DFT results

At the DFT-LDA level, cubic Li2MgSn (Fm-3m, cubic) (using the Li2MgPb cell parameters) shows a density of states N(E) averaged over approximately E_F ± 0.2 eV of 0.228 states/eV per atom and an average Fermi velocity of 8.055 10⁵ m/s. According to r2SCAN+D3(BJ), tetragonal Li2PbPAs (P4mm, tetragonal) has a density of states N(E) averaged over approximately E_F ± 0.2 eV of 0.378 states/eV per atom. At the DFT (PBE) level, Ta2WMoC4 (Amm2) (+3% biaxial strain in the (010) plane, other dimensions held) shows a density of states N(E) averaged over approximately E_F ± 0.2 eV of 0.629 states/eV per atom. At the WC level, orthorhombic Ta2NbC3 (Immm, orthorhombic) (shear strain of +5.4% between the [100] and [010] directions) shows a density of states N(E) averaged over approximately E_F ± 0.2 eV of 0.323 states/eV per atom. At the DFT (PBE) level, tetragonal SrSc2PbO6 (P4/mmm, tetragonal) shows a density of states N(E) averaged over approximately E_F ± 0.2 eV of 0.978 states/eV per atom. At the DFT (PBE) level, cubic NiIn3 (Pm-3m, cubic) shows a density of states N(E) averaged over approximately E_F ± 0.2 eV of 0.503 states/eV per atom and an average Fermi velocity of 8.369 10⁵ m/s. At the rev-vdW-DF2 level, tetragonal In2TeSe (P4/mmm, tetragonal) (at a pressure of 6 GPa) (remark: doubtful: the k-mesh, or the interpolation on it, may be too coarse) shows a density of states N(E) averaged over approximately E_F ± 0.2 eV of 0.491 states/eV per atom and an average Fermi velocity of 6.953 10⁵ m/s. According to DFT (PBEsol), monoclinic VCrB7C (Pm, monoclinic) (under biaxial strain of +0.75% in the (001) plane) has a density of states N(E) averaged over approximately E_F ± 0.2 eV of 0.123 states/eV per atom, a ΔE vs. the undeformed cell of 1.692 meV per atom and a direction-averaged in-plane stress σ_ip (positive for tension) of 4.784 GPa. According to DFT (PBEsol), orthorhombic In4SbBi3 (Amm2, orthorhombic) has a density of states N(E) averaged over approximately E_F ± 0.2 eV of 0.287 states/eV per atom. According to DFT (PBE), FeSi-type PtAl (at a pressure of 3 GPa) (remark: doubtful) has a density of states N(E) averaged over approximately E_F ± 0.2 eV of 0.166 states/eV per atom. At the DFT (PBE) level, orthorhombic Ag5CuSn2 (Immm, orthorhombic) (+2.4% biaxial (010) strain at constant perpendicular cell length) shows a density of states N(E) averaged over approximately E_F ± 0.2 eV of 0.341 states/eV per atom, a ΔE vs. the undeformed cell of 9.215 meV per atom and a direction-averaged in-plane stress σ_ip (positive for tension) of 2.867 GPa. At the r2SCAN meta-GGA level, hexagonal V2NbN3 (P-6, hexagonal) (+2.25% biaxial (0001) strain at constant perpendicular cell length) (remark: doubtful: the average over energy may be far from the value at the Fermi level itself, and can even change the other way) shows a density of states N(E) averaged over approximately E_F ± 0.2 eV of 0.265 states/eV per atom. At the PW91 level, tetragonal KNi2Se2 (I4/mmm, tetragonal) shows a density of states N(E) averaged over approximately E_F ± 0.2 eV of 1.117 states/eV per atom. According to MS2, a nanosheet of Mn2VSbSe5 has a density of states N(E) averaged over approximately E_F ± 0.2 eV of 0.116 states/eV per atom, a DOS spin polarization near E_F of 28.22 % and a largest atomic spin magnetic moment of 4.264 μ_B. According to DFT (PBE), cubic VO2 (Fm-3m, cubic) has a density of states N(E) averaged over approximately E_F ± 0.2 eV of 0.655 states/eV per atom, an average Fermi velocity of 1.463 10⁵ m/s, a DOS spin polarization near E_F of 100 % and a largest atomic spin magnetic moment of 1.002 μ_B. According to MS2, tetragonal Nb2TaCN2 (I4mm, tetragonal) (using the Nb2VCN2 cell parameters) has a density of states N(E) averaged over approximately E_F ± 0.2 eV of 0.411 states/eV per atom. According to DFT-LDA, 15R-SiC (R3m) has a density of states N(E) averaged over approximately E_F ± 0.2 eV of 0.126 states/eV per atom. According to DFT (PBEsol), orthorhombic Fe5Co3 (Cmmm, orthorhombic) has a density of states N(E) averaged over approximately E_F ± 0.2 eV of 0.638 states/eV per atom, a DOS spin polarization near E_F of -47.46 % and a largest atomic spin magnetic moment of 2.663 μ_B. According to optB88-vdW, WMoN2 (P-6m2) has a density of states N(E) averaged over approximately E_F ± 0.2 eV of 0.436 states/eV per atom. At the r2SCAN meta-GGA level, trigonal Pb3Si (P3m1, trigonal) shows a density of states N(E) averaged over approximately E_F ± 0.2 eV of 0.317 states/eV per atom. At the WC level, hcp Cd (P63/mmc) shows a density of states N(E) averaged over approximately E_F ± 0.2 eV of 0.215 states/eV per atom, an average Fermi velocity of 13.98 10⁵ m/s, a Drude plasma energy ħω_p averaged over directions of 8.036 eV, an ω_p (basal plane) of 7.698 eV, a Drude plasma frequency for light polarized along c of 8.672 eV and a (ρλ)_avg over directions of 12.00 10⁻¹⁶ Ω m². According to vdW-DF-C09, CdI2-type PtSe2 (under biaxial strain of -1.2% in the (0001) plane) has a density of states N(E) averaged over approximately E_F ± 0.2 eV of 0.229 states/eV per atom, a ΔE vs. the undeformed cell of 2.945 meV per atom and a direction-averaged in-plane stress σ_ip (positive for tension) of -2.003 GPa. According to DFT (PBE), MnVO4 (Cmmm) (-2% biaxial strain in the (001) plane) has a density of states N(E) averaged over approximately E_F ± 0.2 eV of 0.457 states/eV per atom, a DOS spin polarization near E_F of 25.20 %, a largest atomic spin magnetic moment of 2.842 μ_B, a ΔE vs. the undeformed cell of 9.339 meV per atom and a direction-averaged in-plane stress σ_ip (positive for tension) of -7.320 GPa. At the LAK level, rhombohedral AuCuO2 (R-3m, rhombohedral) shows a density of states N(E) averaged over approximately E_F ± 0.2 eV of 0.478 states/eV per atom and an average Fermi velocity of 3.344 10⁵ m/s. At the DFT (PBEsol) level, HgTe (P63/mmc) (remark: doubtful: it relaxed to a cell whose proportions differ from the given one's by over 8%) shows a density of states N(E) averaged over approximately E_F ± 0.2 eV of 0.347 states/eV per atom, an average Fermi velocity of 3.234 10⁵ m/s and an energy difference ΔE with respect to the P3121 phase of 103.8 meV per atom. According to DFT-LDA, cubic Ni2CuSn (F-43m, cubic) has a density of states N(E) averaged over approximately E_F ± 0.2 eV of 0.575 states/eV per atom and an average Fermi velocity of 6.001 10⁵ m/s. At the WC level, rhombohedral Os2AuZn4Ga (R-3m, rhombohedral) shows a density of states N(E) averaged over approximately E_F ± 0.2 eV of 0.373 states/eV per atom. According to DFT (PBE), LiAgB2C2 (P-3m1) has a density of states N(E) averaged over approximately E_F ± 0.2 eV of 0.040 states/eV per atom. According to MS2, cubic Ca3Pb (Pm-3m, cubic) (+2% biaxial (110) strain at constant perpendicular cell length) (remark: doubtful: the average over energy may be far from the value at the Fermi level itself, and can even change the other way) has a density of states N(E) averaged over approximately E_F ± 0.2 eV of 0.403 states/eV per atom and an average Fermi velocity of 1.533 10⁵ m/s. At the WC level, hexagonal SnC (P63/mmc, hexagonal) (using the TiC cell parameters) shows a density of states N(E) averaged over approximately E_F ± 0.2 eV of 0.181 states/eV per atom and an average Fermi velocity of 5.686 10⁵ m/s. At the DFT (PBEsol) level, tetragonal Fe2ZrSi2 (I4/mmm, tetragonal) shows a density of states N(E) averaged over approximately E_F ± 0.2 eV of 0.759 states/eV per atom, a Drude plasma energy ħω_p averaged over directions of 4.161 eV, an ω_p (basal plane) of 3.721 eV, a Drude plasma frequency for light polarized along c of 4.924 eV, a (ρλ)_avg over directions of 11.11 10⁻¹⁶ Ω m² and a (ρλ)_ab of 12.34 10⁻¹⁶ Ω m². According to DFT (PBEsol), TaWAs2 (Pmm2) (-2.4% biaxial strain in the (100) plane) has a density of states N(E) averaged over approximately E_F ± 0.2 eV of 0.386 states/eV per atom, an average Fermi velocity of 4.357 10⁵ m/s, a ΔE vs. the undeformed cell of 23.28 meV per atom and a direction-averaged in-plane stress σ_ip (positive for tension) of -9.462 GPa.